Calculated properties

a slab model of the monoclinic ZrO2 (011) surface (P21/c, free-standing, 8 cation layers) (each surface carrying 2 added H2O per 38 Å²) was studied in one-shot HSE06 on r2SCAN+rVV10 orbitals and geometries (remark: the same calculation in r2SCAN+rVV10 missed its lab check), where its surface energy (mean of both faces, relative to the crystal and free H2O at 0 K) equals 0.1 J/m2 and its energy change from the bare film (per H2O taken up, negative if favorable) equals -1.587 eV. a free-standing (111) film of 5 cation layers cut from polar orthorhombic (Pca21) HfO2 (polar axis c, with 2 H2O taken up on each face and 1 × (H⁺ taken off on the positive face and H⁺ added on the negative face) per 45 Å² cell) was studied in r2SCAN+rVV10 (remark: not checked against measurements), where its surface energy (mean of both faces, relative to the crystal and free H2O at 0 K) equals 0.5 J/m2, its energy relative to the bulk monoclinic (P21/c) phase and free H2O at 0 K equals 180.7 meV per cation, its energy of the crystal that it was cut from relative to the bulk monoclinic (P21/c) phase equals 44.8 meV per cation and its energy change from the bare film (per cell, taking up H2O, negative if favorable) equals -7.167 eV. Within PBEsol on r2SCAN+rVV10 geometries, a free-standing (-101) film of 8 cation layers cut from monoclinic (P21/c) Hf0.5Zr0.5O2 (Hf and Zr in alternate planes, with 1 × (O added as a peroxide) on each face per 35 Å² cell) (remark: not checked against measurements) is found to have a surface energy (mean of both faces, relative to the crystal and free O2 at 0 K) of 1.4 J/m2, an energy relative to the bulk monoclinic (P21/c) phase and free O2 at 0 K of 390.0 meV per cation, an energy change from the bare film (per O added as a peroxide, taking up O2, negative if favorable) of 0.052 eV and a magnitude of the difference between its faces' vacuum levels of 1.09 eV.